compound; case; method; remark; core-level Ge 3d5/2 binding energy (from the vacuum level of the adsorbate-free surface, calibrated to one measured line) [eV]; core-level Ge 3d5/2 binding-energy shift (relative to the substrate's own line) [eV]; initial-state part of the Ge 3d5/2 shift (relative to the substrate's own line) [eV]; final-state (screening) part of the Ge 3d5/2 shift (relative to the substrate's own line) [eV]
bare Ge(100), with buckled dimers (p(2×2)); "surface Ge atom (bonded to 3 Ge, and to W of the adsorbate; 0.5 Å below the adsorbate-free surface's top heavy atom) beside intact adsorbed WF6, coverage 0.78 per nm²"; r2SCAN ΔSCF on r2SCAN+rVV10 geometries; "its lab check passed, but had no case like this; partly dissociated, with a bond stretched by over 18%; a 3p hole stands in for the 3d one"; 33.59; -0.21; -0.21; 0.00